First-principles data

compound  system  method  remark  shortest Ge–Ge bond length [Å]  longest Ge–Ge bond [Å]  substrate–adsorbate bond distance d(Ge–Cl) [Å]
unpassivated germanium (100) in the p(2×2) tilted-dimer structure  surface Ge atom (bonded to 3 Ge, and to Cl of the adsorbate; 0.5 Å below the adsorbate-free surface's top heavy atom) beside reacted HCl (split into Cl (on Ge) and H (on Ge)), adsorbate coverage of 0.78 per nm²  r²SCAN+rVV10  other products may be lower  2.46  2.51  2.19